Simulation summary

BaMgO2 in P3121
functional: r2SCAN
total magnetic moment per atom: 0.00 Bohr magnetons per atom

Ca6Ti3Ta5N14 in P-3m1
functional: r2SCAN
total magnetic moment per atom: 0.00 Bohr magnetons per atom

CuAu-I ordered InGaAs2 in P-4m2
functional: r2SCAN
total magnetic moment per atom: 0.00 Bohr magnetons per atom

AlBO3 in C2/m
functional: r2SCAN
total magnetic moment per atom: 0.00 Bohr magnetons per atom

Cu3Ge5P6 in I-43m
functional: r²SCAN+rVV10
total magnetic moment per atom: 0.00 Bohr magnetons per atom

KTlSn2O6 in Fm-3m
functional: r²SCAN+rVV10
total magnetic moment per atom: 0.00 Bohr magnetons per atom

ZnAlNOF6 in Pnma
functional: r²SCAN+rVV10
total magnetic moment per atom: 0.00 Bohr magnetons per atom

Zr5N4 in Cmmm
functional: r2SCAN
total magnetic moment per atom: 0.00 Bohr magnetons per atom

NaW3O8 in Amm2
functional: r2SCAN
total magnetic moment per atom: 0.00 Bohr magnetons per atom

MgWO4 in C2/m
functional: r²SCANh
total magnetic moment per atom: 0.00 Bohr magnetons per atom

Ti4As3 in I-43d
functional: PBEsol
total magnetic moment per atom: 0.00 Bohr magnetons per atom

Ta9Ir8AuIn2Sn7 in I-4m2
functional: r2SCAN
total magnetic moment per atom: 0.00 Bohr magnetons per atom